Crystal & Space group & System & Theory & Remark & Result \\
\hline
WMoIrAg & - & (001) film, about 10 Å thick (on the ordered crystal's own axes), with Nb for the outermost Mo & PBEsol & - & work function φ 3.8 eV \\
tetragonal Fe3O4 & I41/amd & - & HSE06 & doubtful: the run may have ended in a false, metastable or unconverged electronic or spin state & DOS within ~0.4 eV of E_F 0.234 states/eV per atom; electron spin polarization in an energy window around E_F -100 % \\
AgCuIn2Se4 & I-42m & - & PBEsol & - & lowest zone-center optical phonon frequency (negative if imaginary) 38.87 1/cm \\
trigonal Nb6Si3S3TeSe2 & P31m & - & LDA & doubtful: it includes the strain energy of another functional's geometry & mixing enthalpy with respect to P3m1 Nb2SiSTe and P3m1 Nb2SiSSe 0.274 meV per atom \\
monoclinic ZrTiSb2 & P21 & - & PET-OMat-S (machine-learned potential) & - & shear modulus (VRH average) 51.19 GPa; Young's modulus E in the Hill approximation 131.7 GPa; Poisson's ratio from the Hill-averaged bulk and shear moduli 0.286; speed of sound (longitudinal, polycrystalline) 4.807 km/s; speed of sound (shear waves, polycrystal) 2.631 km/s; Debye characteristic temperature from elastic data 314.2 K \\
Mg2CdTe3 & Cc & P substituting for Te (site 1 of 3), 1 in 18 & r²SCAN+D3(BJ) & doubtful: it includes the strain energy of another functional's geometry & substitution energy E_sub 2.1 eV \\
rhombohedral ScCrAs2 & R-3m & (11-20) surface plane, 3.8-Å-thick slab & SevenNet-l3i5 (machine-learned potential) & - & surface energy 0.9 J m-2 \\
tetragonal Ca2Mg3La & P4/mmm & - & HSE12s & - & DOS within ~0.2 eV of E_F 0.835 states/eV per atom \\
tetragonal Ca5PdAg4 & P4/mmm & (101) surface plane, 10.6-Å-thick slab & HSE06 & - & computed E_g 0.0 eV \\
delta-Pd2Al3 & - & Ta at the Al position (6-fold site), 1 of 27 replaced & MS-PBEl & - & DOS within ~0.4 eV of E_F 0.255 states/eV per atom \\
TiMn2Ga3 & - & (100) slab, ~8 Å slab cut parallel to the {110} planes of the tetragonal parent structure & PBEsol & doubtful & work function φ 4.4 eV \\
orthorhombic HgZnS2 & Pmc21 & (010) surface plane, 6.9-Å-thick slab & HSEsol & - & computed E_g 2.3 eV \\
triclinic Cu2HfSe3 & P-1 & I at the Se position (next to 3 Cu and 3 Hf), 1 of 12 replaced & r2SCAN & - & a-axis lattice constant 3.859 Å; cell length b 7.008 Å; c lattice constant 9.854 Å; mean distance between the dopant and its 6 nearest neighbours 2.974 Å; relative change in volume per atom 3.416 % \\
monoclinic Sn2Ge3Si7 & Pm & neutral missing Si atom (site 4 of 7), 24-atom simulation cell, with respect to the elemental phases & PET-OMat-S (machine-learned potential) & - & energy of formation 2.0 eV \\
monoclinic KAuI4 & P21/c & (001) surface plane, 6.8-Å-thick slab & HISS & - & computed E_g 1.8 eV \\
cubic Ni2SiO4 & Fd-3m & Sc at the Ni position, 1 of 16 replaced & r2SCAN & - & a-axis lattice constant 8.074 Å; mean distance between the dopant and its 6 nearest neighbours 2.093 Å; relative change in volume per atom 1.208 % \\
tetragonal BaMg2Sn2 & P4/nmm & (100) surface plane, 9.7-Å-thick slab & HSE06 & - & work function φ 3.5 eV \\
Ba2Ti3Se8 & C2/m & (110) surface, 19.8 Å film & r2SCAN & - & computed E_g 0.9 eV \\
trigonal Sn3SiO8 & P3m1 & - & r2SCAN & - & computed E_g 2.6 eV \\
ZrVTe4 & - & neutral missing Te atom (next to 1 V and 2 Zr) in a sheet, supercell of 36 atoms & r2SCAN & - & DOS within ~0.4 eV of E_F 0.452 states/eV per atom; electron spin polarization in an energy window around E_F 55.88 %; largest single-site spin moment (m_max) 2.051 μ_B \\
tetragonal Hf4AlP & P4/mcc & Y at the Hf position, 1 of 16 replaced & HSE06 & - & substitution energy E_sub 0.9 eV \\
triclinic Hf2MoO6 & P-1 & W at the Mo position, 1 of 4 replaced & HSE06 & doubtful: the cell's symmetry or starting geometry may have kept it from a lower structure & computed width of the largest electronic gap close to E_F 1.375 eV; computed electronic gap between occupied and empty levels 0.149 eV \\
In3Ga2AsSb4 & C2 & Ge substituting for Ga (site 2 of 2), 1 in 6 & r2SCAN & - & a-axis lattice constant 6.319 Å; cell length b 31.60 Å; c lattice constant 4.457 Å; mean distance between the dopant and its 4 nearest neighbours 2.726 Å; relative change in volume per atom 0.866 % \\
hexagonal Mo4Cr3 & P6/mmm & neutral missing Mo atom (15-fold site), Cr-rich limit, 28-atom supercell & r²SCAN+rVV10 & - & energy of formation 4.4 eV \\